Formula  Case  Method  Remark  Migration energy of the Si self-interstitial atom (SIA) in the [11-6] direction [eV]
Si self-diffusion along the Σ19 (331)[1-10] symmetric tilt grain boundary in diamond-cubic Si  charge 0  PBEsol  not checked against measurements  1.31